DFT results

NdCo4B4 (P42/n) by r2SCAN+rVV10 (remark: 4f moments left out; the magnetic order is undecided) => maximum local magnetic moment 0.17 μ_B, μ_0M 0.00 T, abs((N_↑ − N_↓)/(N_↑ + N_↓)) at E_F 0.0 %, energy of the lowest non-ferromagnetic order relative to the ferromagnetic state 0.0 meV per magnetic atom
orthorhombic K2CuNbSe4 (Fddd) by r2SCAN+rVV10 => lowest Γ-point optical vibrational wavenumber 23 cm⁻¹, highest phonon frequency at Γ with the non-analytical term correction 342 cm⁻¹
orthorhombic Bi2GeO5 (Cmc21) by r2SCAN => theoretical minimum vertical gap between the valence and conduction bands 3.13 eV [expt.: Bi2GeO5 (orthorhombic, Cmc21): optical gap = 3.35 eV (powder, nanostructure, from absorption edge near 370 nm, nanosheet microflowers, UV-vis diffuse reflectance)]
monoclinic RbH2PO4 (P21/m) by r2SCAN+rVV10 => calculated density 3.01 g/cm^3, E_compound − E_competing phases 11 meV per atom, E_coh 4.54 eV/atom [expt.: RbH2PO4 (tetragonal, I-42d): density = 2.8 g/cm³ (single crystal, 298 K)]